{"compound": "a-In-Zn-O (cation ratio In:Zn = 1:2)", "system": "Zn atom (bonded to 4 O; 3.29 Å from the defect) at interstitial H (charge +1; as a hydroxyl; nearest metals Zn at 2.4 Å, Zn at 2.5 Å, In at 2.7 Å, In at 2.7 Å and Zn at 3.0 Å)", "method": "HSE06 on r²SCAN geometries", "remark": "such values missed their lab check; a learned potential made the glass; the sign means little, as η is near 1", "nuclear quadrupole coupling constant C_Q of ⁶⁷Zn [MHz]": -10.2}